{"formula": "RbPdH3", "sg": "P63/mmc, No. 194", "xc": "DFT-r2SCAN", "V/N [Å³ per atom]": 16}